Calculated properties

When an O atom (bonded to 2 In and 1 Ga; to 3 In without the defect; 3.18 Å from the defect) at interstitial H (charge -1; as a hydroxyl; nearest metals In at 2.8 Å, In at 2.8 Å, In at 3.0 Å, In at 3.0 Å and In at 3.2 Å) in amorphous In-Ga mixed oxide with a molar In-to-Ga ratio of 2:1 is calculated with r2SCAN (remark: not checked against measurements; a learned potential made the glass; metals trap two of the electrons, and in HSE06 such forms are almost never as stable as charge +1; includes a lasting rearrangement of the glass; without the cell's charged background, about 0.2 eV higher per unit of positive charge; with the core hole its sign may differ), the O 1s binding energy shift without final-state effects, relative to the O average in the defect-free film is -0.12 eV and the change in the atom's initial-state O 1s binding energy on introducing the defect is 0.00 eV. When an O atom (bonded to 2 In, 1 Ga and 1 Zn; 3.41 Å from the defect) at an O vacancy with one H 2.4 Å away (charge -1; as H on metal; the missing O was bonded to 1 In, 1 Ga and 2 Zn; the metals nearest to the vacant site are In at 1.7 Å, In at 1.9 Å, Ga at 2.5 Å, In at 2.5 Å and In at 3.4 Å) in amorphous oxide with a metal composition of In:Ga:Zn = 3:2:1 is calculated with r2SCAN (remark: not checked against measurements; a learned potential made the glass; it may ionize in a larger cell; metals trap two of the electrons, and in HSE06 such forms are almost never as stable as charge +1; without the cell's charged background, about 0.2 eV higher per unit of positive charge; with the core hole its sign may differ), the O 1s binding energy shift without final-state effects, relative to the O average in the defect-free film is 0.11 eV and the change in the atom's initial-state O 1s binding energy on introducing the defect is -0.28 eV. We ran r2SCAN on an O atom (bonded to 4 In; to 3 In without the defect; 2.37 Å from the defect) at interstitial H (charge -1; as H on metal; nearest metals In at 1.8 Å, In at 2.0 Å, In at 2.9 Å, In at 3.1 Å and In at 3.1 Å) in am-In2O3 (remark: not checked against measurements; a learned potential made the glass; usually not the lowest form at this charge; includes a lasting rearrangement of the glass; without the cell's charged background, about 0.2 eV higher per unit of positive charge; with the core hole its sign may differ) and found that its O 1s binding energy shift without final-state effects, relative to the O average in the defect-free film is 0.04 eV and its change in the atom's initial-state O 1s binding energy on introducing the defect is 0.27 eV. When an O atom (bonded to 1 In, 1 Ga and 1 Zn; 2.68 Å from the defect) at interstitial H (charge +1; as a hydroxyl; nearest metals Zn at 2.3 Å, Ga at 2.5 Å, Ga at 2.6 Å, In at 2.6 Å and In at 2.9 Å) in amorphous In-Ga-Zn oxide (In:Ga:Zn = 2:1:3) is calculated with r2SCAN (remark: not checked against measurements; a learned potential made the glass; without the cell's charged background, about 0.2 eV higher per unit of positive charge; with the core hole its sign may differ), the O 1s binding energy shift without final-state effects, relative to the O average in the defect-free film is 0.00 eV and the change in the atom's initial-state O 1s binding energy on introducing the defect is 0.09 eV. We ran r2SCAN on an O atom (bonded to 2 In and 2 Zn; 2.43 Å from the defect) at interstitial H (charge -1; as H on metal; nearest metals Zn at 1.6 Å, In at 1.8 Å, Zn at 2.4 Å, Zn at 2.9 Å and Zn at 3.1 Å) in amorphous In-Zn mixed oxide with a molar In-to-Zn ratio of 1:2 (remark: not checked against measurements; a learned potential made the glass; usually not the lowest form at this charge; without the cell's charged background, about 0.2 eV higher per unit of positive charge; with the core hole its sign may differ) and found that its O 1s binding energy shift without final-state effects, relative to the O average in the defect-free film is -0.04 eV and its change in the atom's initial-state O 1s binding energy on introducing the defect is -0.34 eV. When an O atom (bonded to 1 In, 1 Ga and 1 Zn; 3.89 Å from the defect) at interstitial H (charge -1; as a hydroxyl; nearest metals Ga at 2.4 Å, Ga at 2.5 Å, Ga at 2.6 Å, Ga at 3.0 Å and In at 3.1 Å) in amorphous In-Ga-Zn oxide (In:Ga:Zn = 1:4:1) is calculated with r2SCAN (remark: not checked against measurements; a learned potential made the glass; metals trap two of the electrons, and in HSE06 such forms are almost never as stable as charge +1; without the cell's charged background, about 0.2 eV higher per unit of positive charge; with the core hole its sign may differ), the O 1s binding energy shift without final-state effects, relative to the O average in the defect-free film is -0.38 eV and the change in the atom's initial-state O 1s binding energy on introducing the defect is -0.20 eV. We ran r2SCAN on an O atom (bonded to 2 Ga and 1 Zn; 3.31 Å from the defect) at an O vacancy (charge +2; the missing O was bonded to 2 Ga and 1 Zn; nearest metals Zn at 2.2 Å, In at 2.5 Å, Ga at 2.7 Å, Ga at 3.0 Å and Zn at 3.2 Å) in amorphous In-Ga-Zn oxide (In:Ga:Zn = 2:3:1) (remark: not checked against measurements; a learned potential made the glass; without the cell's charged background, about 0.2 eV higher per unit of positive charge; with the core hole its sign may differ) and found that its O 1s binding energy shift without final-state effects, relative to the O average in the defect-free film is 0.28 eV and its change in the atom's initial-state O 1s binding energy on introducing the defect is 0.43 eV. We ran r2SCAN on an O atom (of a hydroxyl; neighbours Zn at 2.06 Å (which has 4 O), In at 2.16 Å (5 O), In at 2.30 Å (6 O); H at 1.019 Å; 1.02 Å from the defect) at interstitial H (charge +1; as a hydroxyl; nearest metals Zn at 2.3 Å, Zn at 2.4 Å, In at 2.6 Å, In at 2.8 Å and In at 2.9 Å) in amorphous In-Zn oxide (In:Zn = 1:3) (remark: not checked against measurements; a learned potential made the glass; without the cell's charged background, about 0.2 eV higher per unit of positive charge; with the core hole its sign may differ) and found that its O 1s binding energy shift without final-state effects, relative to the O average in the defect-free film is 0.98 eV and its change in the atom's initial-state O 1s binding energy on introducing the defect is 1.02 eV. We ran r2SCAN on an O atom (bonded to 1 Ga and 2 Zn; 2.69 Å from the defect) at an O vacancy holding two H (charge 0; as two H on metals; the missing O was bonded to 1 In, 1 Ga and 1 Zn; nearest metals Zn at 1.8 Å, Ga at 2.1 Å, In at 2.6 Å, Ga at 3.1 Å and Ga at 3.2 Å) in amorphous oxide with a metal composition of In:Ga:Zn = 1:2:1 (remark: not checked against measurements; a learned potential made the glass; with the core hole its sign may differ) and found that its O 1s binding energy shift without final-state effects, relative to the O average in the defect-free film is -0.24 eV and its change in the atom's initial-state O 1s binding energy on introducing the defect is 0.13 eV. When an O atom (bonded to 1 In, 1 Ga and 1 Zn; 3.76 Å from the defect) at interstitial H (charge -1; as H on metal; nearest metals Zn at 1.6 Å, Ga at 1.7 Å, Zn at 3.0 Å, Ga at 3.2 Å and In at 3.3 Å) in amorphous InGaZnO4 (cooled at 3 K/ps) is calculated with r2SCAN (remark: not checked against measurements; a learned potential made the glass; usually not the lowest form at this charge; without the cell's charged background, about 0.2 eV higher per unit of positive charge; with the core hole its sign may differ), the O 1s binding energy shift without final-state effects, relative to the O average in the defect-free film is -0.32 eV and the change in the atom's initial-state O 1s binding energy on introducing the defect is -0.23 eV. When an O atom (bonded to 1 Ga and 3 Zn; 3.39 Å from the defect) at interstitial H (charge -1; as a hydroxyl; nearest metals Zn at 2.4 Å, Zn at 2.5 Å, Zn at 2.6 Å, Zn at 2.6 Å and Ga at 3.2 Å) in amorphous Ga-Zn mixed oxide with a molar Ga-to-Zn ratio of 1:2 is calculated with r2SCAN (remark: not checked against measurements; a learned potential made the glass; metals trap two of the electrons, and in HSE06 such forms are almost never as stable as charge +1; includes a lasting rearrangement of the glass; without the cell's charged background, about 0.2 eV higher per unit of positive charge; with the core hole its sign may differ), the O 1s binding energy shift without final-state effects, relative to the O average in the defect-free film is 0.20 eV and the change in the atom's initial-state O 1s binding energy on introducing the defect is -0.10 eV. When an O atom (bonded to 3 In and 1 Zn; 3.87 Å from the defect) at an O vacancy with one H 2.7 Å away (charge -1; as H on metal; the missing O was bonded to 4 In; the metals nearest to the vacant site are In at 1.9 Å, In at 2.3 Å, In at 2.6 Å, In at 2.7 Å and In at 2.8 Å) in amorphous oxide with a metal composition of In:Ga:Zn = 3:1:1 is calculated with r2SCAN (remark: not checked against measurements; a learned potential made the glass; it may ionize in a larger cell; metals trap two of the electrons, and in HSE06 such forms are almost never as stable as charge +1; without the cell's charged background, about 0.2 eV higher per unit of positive charge; with the core hole its sign may differ), the O 1s binding energy shift without final-state effects, relative to the O average in the defect-free film is 0.21 eV and the change in the atom's initial-state O 1s binding energy on introducing the defect is 0.12 eV. We ran r2SCAN on an O atom (bonded to 3 Ga; 2.44 Å from the defect) at an O vacancy with one H 4.3 Å away (charge +1; as H on metal; the missing O was bonded to 1 In and 2 Ga; the metals nearest to the vacant site are Ga at 1.9 Å, In at 2.0 Å, Ga at 2.3 Å, In at 2.9 Å and Ga at 3.5 Å) in amorphous In-Ga oxide (In:Ga = 1:2) (remark: not checked against measurements; a learned potential made the glass; without the cell's charged background, about 0.2 eV higher per unit of positive charge; with the core hole its sign may differ) and found that its O 1s binding energy shift without final-state effects, relative to the O average in the defect-free film is -0.29 eV and its change in the atom's initial-state O 1s binding energy on introducing the defect is -0.13 eV. When an O atom (bonded to 3 Ga; 3.75 Å from the defect) at interstitial H (charge +1; as a hydroxyl; nearest metals Zn at 2.3 Å, Ga at 2.4 Å, Ga at 2.9 Å, Zn at 3.0 Å and Ga at 3.1 Å) in amorphous Ga-Zn mixed oxide with a molar Ga-to-Zn ratio of 2:1 is calculated with r2SCAN (remark: not checked against measurements; a learned potential made the glass; includes a lasting rearrangement of the glass; without the cell's charged background, about 0.2 eV higher per unit of positive charge; with the core hole its sign may differ), the O 1s binding energy shift without final-state effects, relative to the O average in the defect-free film is -0.05 eV and the change in the atom's initial-state O 1s binding energy on introducing the defect is 0.34 eV. When an O atom (bonded to 4 In; 3.61 Å from the defect) at interstitial H (charge -1; as a hydroxyl; nearest metals In at 2.5 Å, In at 2.7 Å, In at 2.8 Å, In at 3.2 Å and In at 3.3 Å) in amorphous oxide with a metal composition of In:Ga:Zn = 4:1:1 is calculated with r2SCAN (remark: not checked against measurements; a learned potential made the glass; metals trap two of the electrons, and in HSE06 such forms are almost never as stable as charge +1; includes a lasting rearrangement of the glass; without the cell's charged background, about 0.2 eV higher per unit of positive charge; with the core hole its sign may differ), the O 1s binding energy shift without final-state effects, relative to the O average in the defect-free film is 0.20 eV and the change in the atom's initial-state O 1s binding energy on introducing the defect is -0.01 eV. We ran r2SCAN on an O atom (bonded to 2 Ga and 2 Zn; 3.88 Å from the defect) at interstitial H (charge +1; as a hydroxyl; nearest metals Ga at 2.3 Å, Ga at 2.4 Å, Zn at 2.5 Å, Zn at 2.9 Å and Ga at 3.1 Å) in amorphous In-Ga-Zn oxide (In:Ga:Zn = 1:3:2) (remark: not checked against measurements; a learned potential made the glass; includes a lasting rearrangement of the glass; without the cell's charged background, about 0.2 eV higher per unit of positive charge; with the core hole its sign may differ) and found that its O 1s binding energy shift without final-state effects, relative to the O average in the defect-free film is 1.05 eV and its change in the atom's initial-state O 1s binding energy on introducing the defect is 0.07 eV. When an O atom (bonded to 1 In and 2 Ga; 2.30 Å from the defect) at interstitial H (charge -1; as a hydroxyl; nearest metals Ga at 2.6 Å, Ga at 2.6 Å, Ga at 2.8 Å, Ga at 2.8 Å and In at 3.0 Å) in amorphous In-Ga mixed oxide with a molar In-to-Ga ratio of 1:5 is calculated with r2SCAN (remark: not checked against measurements; a learned potential made the glass; the structure isn't a minimum in HSE06; metals trap two of the electrons, and in HSE06 such forms are almost never as stable as charge +1; includes a lasting rearrangement of the glass; without the cell's charged background, about 0.2 eV higher per unit of positive charge; with the core hole its sign may differ), the O 1s binding energy shift without final-state effects, relative to the O average in the defect-free film is -0.27 eV and the change in the atom's initial-state O 1s binding energy on introducing the defect is 0.08 eV. When an O atom (bonded to 3 In and 1 Ga; 2.66 Å from the defect) at an O vacancy holding one H (charge +1; as H on metal; the missing O was bonded to 2 In and 2 Ga; nearest metals Ga at 1.9 Å, In at 2.3 Å, Ga at 2.4 Å, In at 2.5 Å and Ga at 3.4 Å) in amorphous In-Ga oxide (In:Ga = 3:1) is calculated with r2SCAN (remark: not checked against measurements; a learned potential made the glass; the structure isn't a minimum in HSE06; includes a lasting rearrangement of the glass; without the cell's charged background, about 0.2 eV higher per unit of positive charge; with the core hole its sign may differ), the O 1s binding energy shift without final-state effects, relative to the O average in the defect-free film is 0.10 eV and the change in the atom's initial-state O 1s binding energy on introducing the defect is 0.13 eV. When an O atom (neighbours Ga at 1.81 Å (which has 4 O), Ga at 1.82 Å (4 O), Zn at 2.10 Å (4 O); 2.58 Å from the defect) at interstitial H (charge -1; as H on metal; nearest metals Zn at 1.7 Å, Zn at 1.7 Å, Ga at 3.1 Å, Ga at 3.2 Å and Ga at 3.4 Å) in amorphous Ga-Zn mixed oxide with a molar Ga-to-Zn ratio of 1:1 is calculated with r2SCAN (remark: not checked against measurements; a learned potential made the glass; usually not the lowest form at this charge; without the cell's charged background, about 0.2 eV higher per unit of positive charge; with the core hole its sign may differ), the O 1s binding energy shift without final-state effects, relative to the O average in the defect-free film is -0.39 eV and the change in the atom's initial-state O 1s binding energy on introducing the defect is -0.57 eV. When an O atom (bonded to 1 In, 1 Ga and 1 Zn; 2.80 Å from the defect) at an O vacancy holding one H (charge +1; as H on metal; the missing O was bonded to 1 In and 2 Ga; nearest metals Ga at 1.7 Å, Ga at 2.2 Å, In at 2.3 Å, In at 3.0 Å and Zn at 3.4 Å) in amorphous oxide with a metal composition of In:Ga:Zn = 2:1:1 is calculated with r2SCAN (remark: not checked against measurements; a learned potential made the glass; without the cell's charged background, about 0.2 eV higher per unit of positive charge; with the core hole its sign may differ), the O 1s binding energy shift without final-state effects, relative to the O average in the defect-free film is 0.18 eV and the change in the atom's initial-state O 1s binding energy on introducing the defect is 0.25 eV. When an O atom (bonded to 4 In; 2.98 Å from the defect) at interstitial H (charge -1; as a hydroxyl; nearest metals Zn at 2.4 Å, In at 2.6 Å, In at 2.9 Å, In at 3.0 Å and In at 3.0 Å) in amorphous In-Zn mixed oxide with a molar In-to-Zn ratio of 5:1 is calculated with r2SCAN (remark: not checked against measurements; a learned potential made the glass; the structure isn't a minimum in HSE06; it may ionize in a larger cell; metals trap two of the electrons, and in HSE06 such forms are almost never as stable as charge +1; includes a lasting rearrangement of the glass; without the cell's charged background, about 0.2 eV higher per unit of positive charge; with the core hole its sign may differ), the O 1s binding energy shift without final-state effects, relative to the O average in the defect-free film is -0.15 eV and the change in the atom's initial-state O 1s binding energy on introducing the defect is -0.05 eV. When an O atom (bonded to 2 In and 1 Zn; 3.96 Å from the defect) at an O vacancy holding two H (charge 0; as two H on metals; the missing O was bonded to 2 In and 2 Zn; nearest metals In at 2.1 Å, Zn at 2.3 Å, In at 2.4 Å, Zn at 2.6 Å and Zn at 3.7 Å) in amorphous In-Ga-Zn oxide (In:Ga:Zn = 5:1:3) is calculated with r2SCAN (remark: not checked against measurements; a learned potential made the glass; with the core hole its sign may differ), the O 1s binding energy shift without final-state effects, relative to the O average in the defect-free film is -0.29 eV and the change in the atom's initial-state O 1s binding energy on introducing the defect is -0.17 eV. When an O atom (bonded to 2 In and 1 Zn; 3.59 Å from the defect) at an O vacancy (charge 0; the missing O was bonded to 1 In and 2 Zn; nearest metals Zn at 1.7 Å, In at 1.8 Å, Zn at 2.3 Å, Zn at 3.4 Å and Zn at 3.5 Å) in amorphous In-Zn mixed oxide with a molar In-to-Zn ratio of 1:1 is calculated with r2SCAN (remark: not checked against measurements; a learned potential made the glass; the structure isn't a minimum in HSE06; with the core hole its sign may differ), the O 1s binding energy shift without final-state effects, relative to the O average in the defect-free film is -0.39 eV and the change in the atom's initial-state O 1s binding energy on introducing the defect is -0.16 eV. We ran r2SCAN on an O atom (of a hydroxyl; neighbours Zn at 1.94 Å (which has 4 O), In at 2.06 Å (5 O); H at 0.987 Å; 0.99 Å from the defect) at interstitial H (charge +1; as a hydroxyl; nearest metals Zn at 2.5 Å, In at 2.7 Å, Zn at 2.7 Å, In at 2.8 Å and In at 3.5 Å) in amorphous oxide with a metal composition of In:Ga:Zn = 2:1:2 (remark: not checked against measurements; a learned potential made the glass; includes a lasting rearrangement of the glass; without the cell's charged background, about 0.2 eV higher per unit of positive charge; with the core hole its sign may differ) and found that its O 1s binding energy shift without final-state effects, relative to the O average in the defect-free film is 0.72 eV and its change in the atom's initial-state O 1s binding energy on introducing the defect is 0.88 eV. We ran r2SCAN on an O atom (bonded to 4 Zn; 3.69 Å from the defect) at an O vacancy holding one H (charge +1; as H on metal; the missing O was bonded to 1 Ga and 2 Zn; nearest metals Ga at 1.8 Å, Zn at 1.9 Å, Zn at 2.4 Å, Zn at 3.3 Å and Zn at 3.6 Å) in amorphous Ga-Zn mixed oxide with a molar Ga-to-Zn ratio of 1:5 (remark: not checked against measurements; a learned potential made the glass; without the cell's charged background, about 0.2 eV higher per unit of positive charge; with the core hole its sign may differ) and found that its O 1s binding energy shift without final-state effects, relative to the O average in the defect-free film is 0.05 eV and its change in the atom's initial-state O 1s binding energy on introducing the defect is 0.10 eV. We ran r2SCAN on an O atom (bonded to 3 Ga; 3.26 Å from the defect) at an O vacancy holding two H (charge 0; as two H on metals; the missing O was bonded to 3 Ga; nearest metals Ga at 1.7 Å, Ga at 1.9 Å, Ga at 2.3 Å, Ga at 3.3 Å and Ga at 3.4 Å) in amorphous Ga-Zn mixed oxide with a molar Ga-to-Zn ratio of 5:1 (remark: not checked against measurements; a learned potential made the glass; with the core hole its sign may differ) and found that its O 1s binding energy shift without final-state effects, relative to the O average in the defect-free film is 0.81 eV and its change in the atom's initial-state O 1s binding energy on introducing the defect is 0.02 eV. We ran r2SCAN on an O atom (bonded to 2 In and 2 Zn; 3.73 Å from the defect) at interstitial H (charge -1; as a hydroxyl; nearest metals Zn at 2.4 Å, Zn at 2.4 Å, Zn at 2.5 Å, Zn at 2.6 Å and Zn at 2.6 Å) in amorphous In-Zn oxide (In:Zn = 1:5) (remark: not checked against measurements; a learned potential made the glass; it may ionize in a larger cell; metals trap two of the electrons, and in HSE06 such forms are almost never as stable as charge +1; includes a lasting rearrangement of the glass; without the cell's charged background, about 0.2 eV higher per unit of positive charge; with the core hole its sign may differ) and found that its O 1s binding energy shift without final-state effects, relative to the O average in the defect-free film is 0.16 eV and its change in the atom's initial-state O 1s binding energy on introducing the defect is 0.15 eV. When an O atom (bonded to 2 In and 1 Ga; 2.64 Å from the defect) at interstitial H (charge -1; as H on metal; nearest metals Ga at 1.6 Å, In at 2.9 Å, In at 3.1 Å, Zn at 3.2 Å and In at 3.3 Å) in amorphous oxide with a metal composition of In:Ga:Zn = 10:1:1 is calculated with r2SCAN (remark: not checked against measurements; a learned potential made the glass; the structure isn't a minimum in HSE06; usually not the lowest form at this charge; without the cell's charged background, about 0.2 eV higher per unit of positive charge; with the core hole its sign may differ), the O 1s binding energy shift without final-state effects, relative to the O average in the defect-free film is -0.24 eV and the change in the atom's initial-state O 1s binding energy on introducing the defect is -0.22 eV.